Formula & Symmetry & System & Theory & Remark & Result \\
\hline
gas-phase reaction In(nPr)Cl2 → InCl2 + nPr & - & - & ωB97M(2)//PBE0-D3(BJ) & not checked against measurements & bond strength as the dissociation enthalpy at T = 298 K 257.1 kJ/mol \\
Rh_i in amorphous Ni60Nb40 & - & initial guess: largest voids, structure relaxed, mean across sites & r²SCAN & not checked against measurements; a learned potential made the glass & solution energy with respect to elemental bulk Rh -0.28 eV \\
gas-phase reaction Al(CH2CHCH2)Cl2 → Al(CH2CHCH2)Cl + Cl & - & - & rev-vdW-DF2//PBE0-D3(BJ) & not checked against measurements & enthalpy change for the reaction at 298 K 456.2 kJ/mol \\
m-phase (P21/c) ZrO2 containing 12.5 at.% Y on a cation basis and compensating V_O on 3.12% of the O sites, with Y successively filling adjacent cation planes parallel to (001) of the polar phase & - & variable-cell relaxation to zero stress, Zr28Y4O62 supercell & GGA-PBEsol & - & tr(ε^S)/3 (static, relative) 19.7; ε∞ (mean) 5.09; lowest eigenvalue of the clamped static dielectric tensor 16.7; intermediate principal value of the clamped static dielectric tensor 20.3; largest principal static relative permittivity ε^S 22.0 \\
clean CoSi2(111) with the surface stacking sequence Si/Co/Si & - & surface Co atom (bonded to 7 Si, and to Cl of the adsorbate; 0.5 Å below the adsorbate-free surface's top heavy atom) beside reacted SiMe2Cl2 (split into C2H6ClSi (on Co) and Cl (on Co and Si)), at a coverage of 0.91/nm² & r2SCAN on r2SCAN+rVV10 geometries & other products may be lower & atoms-in-molecules (AIM) charge on Co in the ground state -0.76 e; net Bader charge of the core-ionized cobalt atom, core-hole charge included -0.52 e \\
zinc-blende GaAs & F-43m & interstitial Al, charge +1 & HSE06 & - & on-site force constant of Al along the softest direction 7.6 eV/Å²; intermediate principal value of the onsite force-constant tensor Φii of the aluminum atom 7.6 eV/Å²; on-site force constant of Al along the stiffest direction 12.6 eV/Å² \\
one Ti atom on a free-standing 1H-MoSe2 sheet missing one complete MoSe_6 trigonal prism & - & - & HSE06+rVV10 on r2SCAN+rVV10 geometries & the same calculation in r2SCAN+rVV10 missed its lab check; the empty opening is metastable & Eb at the lowest-energy site, relative to the free atom (positive = bound) 6.68 eV; energy relative to an adatom on the pristine sheet at its deepest site -4.82 eV \\
dissociation of adsorbed Ir(CH2CHCH2) into adsorbed Ir(CH2CCH2) and H on Ir(111) & - & - & r2SCAN+rVV10//rev-vdW-DF2 & the same calculation in rev-vdW-DF2 missed its lab check & intrinsic activation energy of the surface step, from the adsorbed reactant 0.95 eV \\
the reaction CCC* → C2* + C* on Si-terminated PtSi(011) (axes b < a < c) & - & - & RPBE//rev-vdW-DF2 & not checked against measurements; the surface itself rearranges & reaction energy at infinite separation of the adsorbed species 1.64 eV \\
single N-for-O substitution in an amorphous oxide with cation composition In:Ga:Zn = 5:1:3 & - & fourfold-coordinated O site, originally 1.92 Å from Ga, 2.14 Å from Zn, 2.26 and 2.28 Å from two In & r²SCAN & a learned potential made the glass; not checked against measurements, and a related check on crystals missed; a single hole may be bound too weakly; one site in one model & donor ionization energy (1+/0) 0.39 eV; acceptor level (0/1−) below Ec 0.81 eV; donor level (1+/0) above Ev 0.69 eV; acceptor ionization energy (0/1−) 0.27 eV \\
bare (0001) surface of α-Al2O3 & - & ordered monolayer of the alcohol C10H5F17O (R-OH → RO* + H*, R = 1H,1H,2H,2H-perfluorodecyl, H* on a surface anion), 2-molecule cell, 2.04 molecules/nm² & rev-vdW-DF2 & this kind of calculation missed its lab check; a surface atom has sunk, which raises the work function, and another form may be as low & coating thickness t (highest atom of the surface before coating to highest atom of the monolayer, H ignored) 9.8 Å \\
defect complex of an oxygen vacancy and an added nitrogen atom near the a-Al2O3/a-InGa3Zn2O8 heterointerface & - & 0.3 Å into the a-InGa3Zn2O8 from interface 1 & HISS & one site in one model; the glass itself may hold the carrier; includes a wider rearrangement of the stack; the same calculation in HSE06 missed its lab check & thermodynamic transition level ε(+2/0) relative to the valence band maximum of amorphous InGa3Zn2O8 2.84 eV \\